DFT results

| crystal | symmetry | system | functional | remark | highest optical phonon frequency at Γ [cm-1] |
|---|---|---|---|---|---|
| ordered In₀.₅Ga₀.₅Se | R3m | (0001) in-plane biaxial strain of -2.4%, no out-of-plane cell relaxation | PBE+D3(BJ) | without LO-TO splitting | 274 |